First-principles data

| Crystal | Space group | Method | Cell volume per atom [A^3/atom] |
|---|---|---|---|
| Ir<sub>7</sub>Al | No. 225 | optB86b-vdW | 14.3 |